Task: estimate the GGA-PBEsol result for ordered In0.5Al0.5 (No. 221).
Answer: DOS within ~0.2 eV of EF 0.452 states/eV per atom, elastic stiffness constant C11 45.47 GPa, elastic stiffness constant C12 61.72 GPa and elastic stiffness constant C44 17.24 GPa

Task: estimate the MACE-MPA-0 (machine-learned potential) result for Fe15Co (No. 221) (-1% uniaxial strain along [001]).
Answer: strain energy 0.706 meV/atom and uniaxial stress (tension positive) -1.931 GPa

Q: What does PBE+D3(BJ) give for PbHgTe2 (No. 160) (+3.6% biaxial strain in the (0001) plane, other dimensions held)?
A: The effective mass of electrons is 0.43 mₑ.

Task: estimate the r²SCAN result for Li3Bi2PS6 (P-3m1).
Answer: calculated minimum direct energy gap 0.693 eV

Task: estimate the LDA result for ordered Si2.5Ge0.5N4 (No. 6) (-2.4% uniaxial strain along [010]).
Answer: effective mass of electrons 0.70 mₑ

Q: What does r²SCAN give for Pd2Si (No. 194)?
A: The calculated energy gap is 0.00 eV.
Measurements on Pd2Si (P-62m) find a band gap of 0 eV (a metal, no gap).

Q: What does GGA-PBEsol give for HfTi3O8 (Cm) (+3.6% biaxial strain in the (001) plane)?
A: The effective mass of electrons is 0.81 mₑ.

Q: What does GGA-PBEsol give for In2GaAlP4 (Cm) (remark: doubtful)?
A: The low-frequency dielectric constant is 12.8.